| Crystal | Symmetry | Method | Atomic volume [Å^3/atom] |
|---|---|---|---|
| Ca2Fe2CP2 | #12 | r2SCAN meta-GGA | 16.1 |
| hexagonal Y2Fe17 | - | r2SCAN meta-GGA | 13.8 |
| Na3Sc2MoO6 | #12 | r2SCAN+U | 11.7 |
| Y2Pt4Ga3Sn | #115 | r2SCAN meta-GGA | 18.9 |
| CsBaInF6 | #74 | r2SCAN meta-GGA | 20.6 |
| LaRhPdGa2 | I-4m2 | r2SCAN meta-GGA | 19.1 |
| Y4RhPd3 | Pmm2 | r2SCAN meta-GGA | 22.0 |
| Ti2Sb | #139 | r2SCAN meta-GGA | 18.9 |
| HfZr2Ni3PdAs4 | Pm | r2SCAN meta-GGA | 16.5 |
| La6Bi5Sb | C2/m | r2SCAN+rVV10 | 36.1 |
| GaSiTe3 | #162 | r2SCAN+rVV10 | 29.2 |
| Fr2MnTe2S6 | P-3c1 | r2SCAN+rVV10 | 30.9 |